Calculated properties

- InAl5Sb5As in Pm: TPSS mean electron mass 0.10 m_e
- TiNb<sub>3</sub>C<sub>2</sub>As<sub>2</sub>(11-20) slab in P3m1, #156, 4.9 Å film: r2SCAN+rVV10 work function 4.2 eV
- lanthanum orthoniobate in P2<sub>1</sub>, #4, neutral point defect V<sub>La</sub>, 24-atom cell: HSE06 mean outward shift of the defect site's first shell of neighbours 0.243 Å, largest shift of a host atom 0.629 Å
- CsLiSnCl6 in P312: SCAN+rVV10 (remark: doubtful: it includes the strain energy of another functional's geometry) energy of formation -1.7 eV/atom
- tungsten diarsenide(010) slab in Cmc2<sub>1</sub>, #36, 11.7 Å film: r²SCAN mean distance to the nearest neighbour 2.488 Å, distance between the film's outermost nuclei 10.79 Å, shortest distance between two atoms 2.379 Å
- YZrGe in I4/mmm: HSE06 (remark: doubtful: it includes the strain energy of another functional's geometry) energy of formation -0.8 eV/atom
- GaAl<sub>4</sub>BP<sub>6</sub> in P1, #1, neutral point defect Al<sub>P</sub> (site 4 of 6), 24-atom cell, from the pure elements: PBEsol defect formation energy 4.0 eV
- TaWCN in P-6m2, #187, neutral point defect V<sub>N</sub>, 32-atom cell, from the pure elements: HSE06 (remark: doubtful: it includes the strain energy of another functional's geometry) defect formation energy 4.0 eV